DFT results

crystal & symmetry & case & theory & remark & result \\
\hline
C & Fd-3m & N on C's site & r2SCAN with HSE06 band edges & - & N_unpaired (q = +1) 0.00; N_unpaired (q = 0) 1; N_unpaired (q = -1) 0.00 \\
Ti6ZnBi & Pm-3 & (100) surface, ending in Ti2Bi over Ti & r²SCAN & - & WF 3.78 eV \\
Sc3RuSi3 (scandium ruthenium silicide) & Pnma & (100) surface plane, Sc termination above RuSi & r²SCAN & - & outward displacement of the outermost Sc atoms relative to the slab centre 0.09 angstrom \\
La0.625Y0.375ScO3 & Pnma & random solid solution & r²SCAN & - & ΔH_mix 11.8 meV/atom; symmetric Margules parameter W 0.252 eV per shared site; crystal density 5.47 g/cc; (V − V_Vegard)/V_Vegard 0.2 % \\
nickel monoboride (NiB) & I41/amd & (110) surface plane, NiB termination above NiB & r²SCAN & - & outward displacement of the outermost Ni atoms relative to the slab centre -0.12 angstrom; outward displacement of the outermost B atoms relative to the slab centre -0.06 angstrom \\
Hf1 O9 Si3 Sr1 & P-6c2 & oxygen vacancy defect (VO), Wyckoff site 6k, x = 0.42, y = 0.29, z = 0.25 & HSE & further charges may be stable & trap level Et − Ev (+2/0) 2.65 eV; trap depth Ec − Et (+2/0) 3.90 eV \\
cubic double perovskite strontium iron molybdenum oxide & - & (111) surface plane, half a layer of Fe termination above SrO3 & r²SCAN & - & WF 3.23 eV \\
D023-ZrGa3 & I4/mmm & dilute-limit Se incorporation & r²SCAN & it replaces Ga & dissolution energy at saturation 2.05 eV; change in volume on solute incorporation 5.3 Å³ per solute atom \\
SrNbF7 (strontium niobium fluoride) & P21/m & neutral fluorine vacancy defect (VF), in the fluorine-rich limit, 2e position at fractional coordinates 0.17, 0.25, 0.95 & r²SCAN & - & E_form 4.66 eV \\
BaZr(BO3)2 & R-3 & O vacancy & r2SCAN with HSE06 band edges & further charges may be stable & N_unpaired (q = +2) 0.00; N_unpaired (q = 0) 0.00; N_unpaired (q = -1) 1; N_unpaired (q = -2) 0.00 \\
R-Nb2O5 & C2/m & W on Nb's site & HSE & further charges may be stable & ZPL (h⁺ capture at q = 0) 3.31 eV; lattice relaxation energy for hole capture by the 0 charge state 0.91 eV; mean energy of the phonons coupled to hole capture by a centre of charge 0 95 meV; lower bound on the HR factor for hole capture at charge 0 9.6; classical NMP hole-capture barrier (initial charge state 0) 1.57 eV; peak emission energy Eem for hole capture at charge 0 (if radiative) 2.40 eV \\
LuBiO3 (lutetium bismuth oxide) & Pnma & (010) surface plane, half a layer of BiO termination above O, from the bulk band edges & HSE & - & valence band maximum below the vacuum level 5.32 eV \\
Rb3W2Cl9 (rubidium tungsten chloride) & P63/mmc & (10-11) surface plane, Cl termination above Rb & r2SCAN+U+rVV10 & - & local magnetic moment of the topmost W atoms 1.77 μ_B \\
Y2NiRu intermetallic & P4/mmm & (100) surface plane, half a layer of NiRu termination above 2 Y & r²SCAN & - & WF 3.87 eV \\
Cu3Au-type Mn3Ge & - & dilute-limit Sn incorporation & r²SCAN & it replaces Ge; with a chemical potential of -0.48 eV for the replaced atom & enthalpy of dissolution of the solute from its elemental form 0.12 eV \\
trimagnesium dinitride (Mg3N2) & R-3c & (01-12) surface plane, Mg termination above N, from the bulk band edges & r²SCAN & - & E_vac − E_CBM 2.56 eV \\